Simulation summary

| formula | case | theory | result |
|---|---|---|---|
| gaseous MgMe(NH2) | name: amido(methyl)magnesium | ωB97M-V//ωB97X-D3(BJ) | N 2p character of the orbital vacated on vertical ionization 98 %; r_rms of the orbital vacated on vertical ionisation 1.1 angstrom |
| gaseous TaCl4(NC4H8) | name: tetrachloro(pyrrolidino)tantalum | ωB97M-V//ωB97X-D3(BJ) | N 2p character of the orbital vacated on vertical ionization 55 %; Cl 3p character of the orbital vacated on vertical ionization 16 %; H 1s character of the orbital vacated on vertical ionization 14 %; Ta 5d character of the orbital vacated on vertical ionization 9 %; C 2p character of the orbital vacated on vertical ionization 6 %; r_rms of the orbital vacated on vertical ionisation 1.9 angstrom |
| gaseous AlCl2(NH2) | name: amidodichloroaluminium | ωB97M-V//ωB97X-D3(BJ) | N 2p character of the orbital vacated on vertical ionization 89 %; Cl 3p character of the orbital vacated on vertical ionization 7 %; r_rms of the orbital vacated on vertical ionisation 1.3 angstrom |
| gaseous WOF4(NHMe2) | name: (dimethylamine)tetrafluorooxotungsten | ωB97M-V//ωB97X-D3(BJ) | N 2p character of the orbital vacated on vertical ionization 54 %; H 1s character of the orbital vacated on vertical ionization 17 %; O 2p character of the orbital vacated on vertical ionization 10 %; C 2p character of the orbital vacated on vertical ionization 9 %; r_rms of the orbital vacated on vertical ionisation 1.9 angstrom |